Calculated properties

| Formula | Functional | Result |
|---|---|---|
| F-43m SiC(110) on F-43m InAs(110) | r2SCAN+rVV10 | interfacial work of separation 1.57 J/m^2; closest atomic contact across the interface 2.26 Å; potential step due to the interface dipole 0.488 eV |
| Cs2PtCl6(111)/Rb2PtCl6(111) interface | r2SCAN+rVV10 | interfacial work of separation 0.363 J/m^2; closest atomic contact across the interface 3.55 Å; potential step due to the interface dipole -0.243 eV |
| Ge(110)/Ba3As14(010) interface | r2SCAN+rVV10 | interfacial work of separation 0.873 J/m^2; closest atomic contact across the interface 2.47 Å; potential step due to the interface dipole 0.704 eV |
| Ti2GaN(0001)/TiN(100) interface | r2SCAN+rVV10 | interfacial work of separation 3.14 J/m^2; closest atomic contact across the interface 2.12 Å; contact potential across the interface 2.01 eV |